First-principles data

## ruthenium monosilicide (space group Pm-3m, cubic), relaxed (110)[001] shear, constant hydrostatic P = 8 GPa, stress and strain measured from the pressurized state
RPBE results
remark: past the first instability in r2SCAN
Cauchy shear stress at 14% shear strain: 12.7 GPa
Cauchy shear stress at 17.5% shear strain: 14.9 GPa
Cauchy shear stress at 21% shear strain: 16.3 GPa
Cauchy shear stress at 24.5% shear strain: 17.0 GPa
Cauchy shear stress at 28% shear strain: 17.3 GPa
Cauchy shear stress at 31.5% shear strain: 17.3 GPa

## zinc(II) selenide (space group F-43m, cubic), (111)[11-2] shear loading, all other σij = 0
RPBE results
Cauchy shear stress at 42% shear strain: 4.21 GPa
Cauchy shear stress at 45.5% shear strain: 4.36 GPa
Cauchy shear stress at 49% shear strain: 4.50 GPa
Cauchy shear stress at 52.5% shear strain: 4.45 GPa

## Al3Ru2 (space group I4/mmm, tetragonal), structure type Os2Al3, shear plane (001), shear direction [010], other σij = 0
PBEsol results
Cauchy shear stress at 1.4% shear strain: 1.68 GPa
Cauchy shear stress at 3.5% shear strain: 4.20 GPa
Cauchy shear stress at 7% shear strain: 8.21 GPa
Cauchy shear stress at 10.5% shear strain: 11.8 GPa
Cauchy shear stress at 14% shear strain: 14.8 GPa
Cauchy shear stress at 17.5% shear strain: 16.2 GPa

## Nb (space group Im-3m), in shear on (112) along [11-1], other stresses relaxed
PBEsol results
Cauchy shear stress at 1.4% shear strain: 0.53 GPa
Cauchy shear stress at 3.5% shear strain: 1.28 GPa
Cauchy shear stress at 7% shear strain: 2.12 GPa
Cauchy shear stress at 10.5% shear strain: 3.76 GPa
Cauchy shear stress at 14% shear strain: 5.64 GPa
Cauchy shear stress at 17.5% shear strain: 7.49 GPa

## scandium trialuminide (space group Pm-3m, cubic), Cu₃Au-type, simple shear on the (001) plane in the [100] direction, other stress components relaxed
r2SCAN results
remark: past the first instability in r2SCAN
Cauchy shear stress at 24.5% shear strain: 10.9 GPa
Cauchy shear stress at 28% shear strain: 11.5 GPa
Cauchy shear stress at 29.8% shear strain: 11.5 GPa

## iron monoaluminide (space group Pm-3m, cubic), (112)[-1-11] shear loading, all other σij = 0
RPBE results
remark: past the first instability in r2SCAN
Cauchy shear stress at 10.5% shear strain: 7.07 GPa
Cauchy shear stress at 14% shear strain: 8.87 GPa
Cauchy shear stress at 17.5% shear strain: 10.4 GPa
Cauchy shear stress at 21% shear strain: 11.4 GPa
Cauchy shear stress at 22.8% shear strain: 11.3 GPa
Cauchy shear stress at 24.5% shear strain: 10.6 GPa

## hafnium disilicide (space group Cmcm, orthorhombic), C49 phase (c < a < b setting), (010)[100] shear, remaining stress components relaxed to zero
RPBE results
Cauchy shear stress at 20.2% shear strain: 13.9 GPa
Cauchy shear stress at 21% shear strain: 13.9 GPa
Cauchy shear stress at 22.8% shear strain: 13.4 GPa

## magnesium fluoride (space group P4_2/mnm, tetragonal), rutile type, shear system (110)[001], other stress components held at zero
PBEsol results
Cauchy shear stress at 1.4% shear strain: 0.73 GPa
Cauchy shear stress at 3.5% shear strain: 1.83 GPa
Cauchy shear stress at 7% shear strain: 3.63 GPa
Cauchy shear stress at 10.5% shear strain: 5.37 GPa
Cauchy shear stress at 14% shear strain: 6.96 GPa
Cauchy shear stress at 17.5% shear strain: 8.33 GPa